| compound | space group | system | functional | remark | result |
|---|---|---|---|---|---|
| LaNiO3 | R-3c | - | vdW-DF3-opt1 | - | density of states within about 0.2 eV of the Fermi level 0.410 states/eV per atom |
| Ti-Mo-Ir compound Ti$_{5}$Mo$_{4}$Ir | P4/mmm, tetragonal | - | PBEsol | - | volume 15.1 Å³/atom |
| Ni-Au-In compound NiAuIn | Imma, orthorhombic | uniaxial [010] strain of -0.8% | WC | - | volume 18.1 Å³/atom |
| Zr2RuNiBi2 | I-42d | - | HSE06 | - | lattice constant a 6.301 Å; lattice constant c 12.58 Å; density 10.11 g/cm³; mean distance to the nearest neighbour 2.700 Å |
| Au-Ni compound Au$_{5}$Ni$_{2}$ | I4/mmm, tetragonal | 2 GPa | PBEsol | doubtful | largest spin moment on one atom 0.410 μB |
| copper zinc tin sulfide (Cu$_{2}$ZnSnS$_{4}$) | Ama2, orthorhombic | uniaxial [100] strain of +1.6% | HSE06 | - | density of states within about 0.4 eV of the Fermi level 0.120 states/eV per atom |
| Ba2LiAuIn4 | Amm2 | - | HSE06 | - | formation energy -0.49 eV/atom |
| Ru-Pd compound RuPd$_{3}$ | Pm$\bar{3}$m, cubic | - | TM | - | volume 14.4 Å³/atom |
| Mg-La-Fe compound MgLaFe | C2/m, monoclinic | 2 GPa | r2SCAN | - | volume 22.9 Å³/atom |
| barium iron tantalum oxide (Ba$_{2}$FeTaO$_{6}$) | P4/mmm, tetragonal | - | mBEEF | not the ground state; doubtful: the k-mesh, or the interpolation on it, may be too coarse | largest spin moment on one atom 3.997 μB |
| NbMnGa | P63/mmc | - | HISS | - | density of states within about 0.2 eV of the Fermi level 0.378 states/eV per atom; largest spin moment on one atom 3.913 μB |
| Sc$_{4}$ZnAs$_{4}$S | R3m, rhombohedral | - | EV93 | - | hole mass (harmonic mean over directions) 2.400 m_e |